Computed values

Crystal & Symmetry & System & Method & Result \\
\hline
Ti2VSi2 & No. 127 & under uniaxial strain of -1% in the [110] direction & HISS & electronic density of states near the Fermi level (within about 0.2 eV) 0.298 states/eV per atom; total energy per atom referenced to zero strain 1.255 meV atom⁻¹; applied uniaxial stress (σ > 0 for tension) -3.041 GPa \\
MoAu3 & No. 194 & - & rMS-RPBEl & electronic density of states near the Fermi level (within about 0.2 eV) 0.972 states/eV per atom \\